Computed values

At the HSE level, a neutral vacancy on the O sublattice (next to 1 Ti) in K₂TiFeO₆ [P4mm, tetragonal] (40-atom cell, μi = μi(pure element)) (remark: doubtful: it includes the strain energy of another functional's geometry) shows a defect formation energy of -0.10 eV.